Simulation summary

According to r²SCAN+rVV10, Y$_3$Se$_2$S$_2$ (space group No. 12) has a mean Y Bader volume of 15.0 Å3, a mean Se Bader volume of 35.8 Å3 and a mean S Bader volume of 29.7 Å3.

According to r2SCAN, Ti$_4$RhIr$_2$ (space group No. 166) has a mean Ti Bader volume of 10.2 Å3, a mean Rh Bader volume of 18.3 Å3 and a mean Ir Bader volume of 27.2 Å3.

According to r2SCAN, Ba2InSn3 (space group Fmmm) has a mean Ba Bader volume of 31.1 Å3, a mean In Bader volume of 34.6 Å3 and a mean Sn Bader volume of 39.5 Å3.

At the r²SCAN+U level, BaDy$_2$CoO$_5$ (space group No. 71) shows a mean Ba Bader volume of 23.1 Å3, a mean Dy Bader volume of 13.3 Å3, a mean Co Bader volume of 8.7 Å3 and a mean O Bader volume of 13.1 Å3.

According to r2SCAN, Ba$_2$PdAl$_4$Si$_3$ (space group No. 115) has a mean Ba Bader volume of 25.2 Å3, a mean Pd Bader volume of 27.4 Å3, a mean Al Bader volume of 10.9 Å3 and a mean Si Bader volume of 31.1 Å3.

According to r²SCAN+rVV10, P$_2$N$_7$H$_{12}$Br (space group No. 2) has a mean P Bader volume of 3.5 Å3, a mean N Bader volume of 17.9 Å3, a mean H Bader volume of 3.4 Å3 and a mean Br Bader volume of 39.8 Å3.

At the r²SCAN+rVV10 level, Rb$_5$AuO$_2$Se (space group No. 123) shows a mean Rb Bader volume of 28.4 Å3, a mean Au Bader volume of 39.0 Å3, a mean O Bader volume of 15.8 Å3 and a mean Se Bader volume of 52.4 Å3.

At the r2SCAN level, Ti$_2$Ta$_5$Nb$_5$ (space group No. 12) shows a mean Ti Bader volume of 12.0 Å3, a mean Ta Bader volume of 19.9 Å3 and a mean Nb Bader volume of 18.3 Å3.

According to r2SCAN, W$_2$CoP$_3$ (space group No. 12) has a mean W Bader volume of 13.6 Å3, a mean Co Bader volume of 9.9 Å3 and a mean P Bader volume of 15.4 Å3.

At the r2SCAN level, Li$_4$Ba$_3$As$_4$ (space group No. 71) shows a mean Li Bader volume of 4.1 Å3, a mean Ba Bader volume of 27.7 Å3 and a mean As Bader volume of 42.1 Å3.

According to r2SCAN, Zr$_6$NiIr$_5$ (space group No. 71) has a mean Zr Bader volume of 12.9 Å3, a mean Ni Bader volume of 17.1 Å3 and a mean Ir Bader volume of 23.3 Å3.

According to r2SCAN, Cu$_2$O$_2$F (space group No. 139) has a mean Cu Bader volume of 9.6 Å3, a mean O Bader volume of 13.4 Å3 and a mean F Bader volume of 17.7 Å3.